Simulation summary

At the GW (G0W0@r2SCAN) level, NaInSe₂ (sodium indium selenide) (R3̄m) shows a calculated bandgap of 2.27 eV.

According to r2SCAN, CuGaGeSiAs4 (I-4) has an E_form of -0.19 eV per atom.

At the r2SCAN level, ScNbN2 (I41/amd) shows a net magnetization of 0.00 Bohr magnetons per atom.

At the r2SCAN level, CdGa3SiP5 (C2221) shows an E_form of -0.41 eV per atom.

At the r2SCAN with the coupling to phonons level, YMg₄Nb₃ intermetallic (P4/mmm) (spin-orbit: if heavy) shows a γ (r2SCAN, with SOC correction if any) of 22.23 mJ/(mol K²).

According to Ziman's formula (on r2SCAN's electron-phonon coupling, with PBEsol's spin-orbit correction), Mg2HfN2 (P-3m1) (spin-orbit: if heavy) has a relative increase in electron-phonon resistivity with temperature at room temperature in r²SCAN (spin-orbit correction included, if any) of 0.476 % per K.

At the r2SCAN+rVV10 level, Re₁₂Tl₃Rb₆Cs₃Te₂₉Se (R3) shows a mass per unit volume of 6.44 g/cm^3, a formation energy ΔE_cp relative to the most competing phases of 24 meV atom⁻¹ and a cohesive energy of 3.92 eV per atom.

At the Boltzmann equation in r2SCAN+U level, Cu₂Ta₃NbO₁₁ (copper tantalum niobium oxide) (P2₁) shows a relative contribution of phonon coherences to the lattice thermal conductivity at room temperature (BTE, r2SCAN+U) of 34.57 %, a κ_L,max/κ_L,min at room temperature from the r²SCAN+U phonon BTE of 1.35, a r2SCAN+U BTE phonon thermal conductivity κ_ph in the direction of poorest heat conduction at room temperature of 1.62 W/(m·K), an average frequency-normalised phonon broadening at room temperature at the r2SCAN+U level of 3.2 % and a r2SCAN+U direction-averaged lattice thermal conductivity κ_L at room temperature of 1.86 W/(m·K).

According to PBEsol+U+V, spinel ZnFe2O4 (Fd-3m) (element: Fe) has a mean U_LR of 5.78 eV, a metal–ligand Hubbard ⟨V⟩ (LR) of 0.87 eV and a d-orbital contribution to the valence band maximum from PBEsol+U+V of 15 %.

According to r2SCAN+rVV10, MgPdPtSb (magnesium palladium platinum antimonide) (F4̄3m) has a mass per unit volume of 10.95 g/cm^3, a formation energy ΔE_cp relative to the most competing phases of 118 meV atom⁻¹, a cohesive energy of 4.36 eV per atom and a total density of states (TDOS) at E_F of 0.34 per eV per atom.

At the r2SCAN level, Sn₁₇Ge₂ (tin germanide) (P1) shows a mass per unit volume of 5.36 g/cm^3, a formation energy ΔE_cp relative to the most competing phases of 130 meV atom⁻¹ and a cohesive energy of 3.16 eV per atom.

At the r2SCAN level, Sn₂HgCu₅Te₄Se₄ (P2) shows a bulk modulus of 57 GPa.

According to r2SCAN+U, Ag2NiMnO4 (P2/m) (temperature: 300) (remark: without scattering by spins) has a maximum directional κ_L at room temperature from the r2SCAN+U phonon Boltzmann transport equation of 27.39 W/(m·K), an average lattice thermal conductivity of the isotopically pure crystal at room temperature (BTE, r2SCAN+U) of 23.13 W/(m·K), a lattice thermal conductivity along the a axis at room temperature from the Boltzmann transport equation with r2SCAN+U of 16.30 W/(m·K), a r2SCAN+U phonon thermal conductivity in the b direction at room temperature from the Boltzmann transport equation of 24.23 W/(m·K) and a κ_L along c at room temperature (r2SCAN+U, phonon BTE) of 26.61 W/(m·K).

According to r2SCAN, tetragonal lead tellurite has an optical dielectric constant calculated with r2SCAN of 4.94.

At the r2SCAN level, Tl₃VSe₄ (thallium vanadium selenide) (Pnma) shows a mass per unit volume of 6.49 g/cm^3, a formation energy ΔE_cp relative to the most competing phases of 7 meV atom⁻¹ and a cohesive energy of 3.28 eV per atom.

According to PBEsol, Ta₂Nb₂V₇Ge (tantalum niobium vanadium germanide) (P3̄m1) has a net magnetization of 0.00 Bohr magnetons per atom.